DFT results

bare Mo(110) slab, inhibitor layer of pinacolborane (bound by HBpin → BC6H12O2* + ½ H2), slab cell with a surface area of 1.54 nm² by optB88-vdW//r2SCAN+rVV10 (remark: r2SCAN+rVV10 missed its lab check on layers' densities and losses) => saturation coverage, until sites run out or further molecules gain over 1.5 eV less than the first 2.6 molecules per nm²
amorphous HfO₂ with 6.7 OH/nm², reaction O-H* + ZrCp(NMe2)3 → O-Zr(C5H5)(NMe2)2* + HNMe2 (ZrCp(NMe2)3 = (cyclopentadienyl)tris(dimethylamido)zirconium) at a full inhibitor layer of butanethiol (bound by BuSH + OH* → C4H9S* + H2O; 3.3 per nm²), less one molecule per cell,, slab cell with a surface area of 1.19 nm² by optB88-vdW//r2SCAN+rVV10 (remark: not checked against measurements; an unconfirmed saddle; one patch of a glass that a learned potential made) => TS energy relative to separated reactants -0.82 eV, activation barrier from the adsorbed state 0.46 eV